Computed values

r2SCAN meta-GGA predicts that TlInCd<sub>2</sub>F<sub>4</sub>Cl<sub>2</sub> (I4mm, no. 107) (pressure: 2 GPa) has a change in volume of -4.139 %.